We ran PBEsol on LaAsS2 [Cm, no. 8] and found that its transverse sound velocity v_t of the polycrystalline aggregate is 1.821 km s⁻¹ and its Debye temperature from elastic constants is 197.1 K.
We ran PET-OMAD-S (machine-learned potential) on Pt4Si3Ge [Pm, no. 6] and found that its transverse sound velocity v_t of the polycrystalline aggregate is 2.153 km s⁻¹ and its Debye temperature from elastic constants is 291.1 K.
When V3Ag [Cmmm, no. 65] is calculated with r²SCAN, the transverse sound velocity v_t of the polycrystalline aggregate is 2.535 km s⁻¹ and the Debye temperature from elastic constants is 350.5 K.
We ran HSE06 on Ti2CuAl3 [R-3m, no. 166] and found that its transverse sound velocity v_t of the polycrystalline aggregate is 4.486 km s⁻¹ and its Debye temperature from elastic constants is 596.3 K.
When Hf4Ge4Se3S [I4mm, no. 107] is calculated with PET-OMat-S (machine-learned potential), the transverse sound velocity v_t of the polycrystalline aggregate is 2.732 km s⁻¹ and the Debye temperature from elastic constants is 340.0 K.
We ran PBEsol on CdHg2ZnS4 [Cm] and found that its transverse sound velocity v_t of the polycrystalline aggregate is 1.772 km s⁻¹ and its Debye temperature from elastic constants is 207.4 K.
When LiSrBi [P6_3/mmc, no. 194] is calculated with SOGGA11, the transverse sound velocity v_t of the polycrystalline aggregate is 2.093 km s⁻¹ and the Debye temperature from elastic constants is 220.0 K.
We ran PBEsol on Al3GaP2As2 [Pmm2, no. 25] and found that its transverse sound velocity v_t of the polycrystalline aggregate is 3.538 km s⁻¹ and its Debye temperature from elastic constants is 420.8 K.